At the r2SCAN+rVV10 level, a 2D slab of CdCl₆Ge shows an ionization potential of 8.1 eV.
According to PBEsol, Pb2Hg3SeTe4 (space group Imm2) has a volume of 35 Å³ per atom.
According to LAK, the hafnium tungsten nitride HfWN₂ (space group P6̄m2) (+3% [11̄00] uniaxial strain) has a density of states within about 0.2 eV of the Fermi level of 0.308 states/eV per atom.
At the PBE level, the hafnium chromium aluminum carbide HfCrAlC (space group P6₃mc) (in the unit cell of TiCrAlC) shows a mean distance to the nearest neighbour of 2.172 Å and a mean distance from the Hf site to its 3 nearest neighbours of 2.197 Å.
According to PBEsol, calcite-type BGaO₃ (+3% isotropic strain within the (0001) plane) has a mean in-plane stress, positive in tension of 13.69 GPa.
At the AM05 level, L12 Ni3Mn (space group Pm-3m) shows a density of states within about 0.2 eV of the Fermi level of 1.183 states/eV per atom, a spin polarisation near the Fermi level of 12.60 %, a shear modulus (Hill average) of 107.7 GPa, a Young's modulus (Hill average) of 274.2 GPa, an elastic constant C11 of 287.8 GPa and an elastic constant C12 of 158.1 GPa.
According to PBE+D3(BJ), the zirconium chloride ZrCl₄ (space group P2/c) has a static permittivity of 6.
At the MACE-MPA-0 (machine-learned potential) level, the yttrium lutetium oxide YLuO₃ (space group P3m1) shows a bulk modulus of 155 GPa.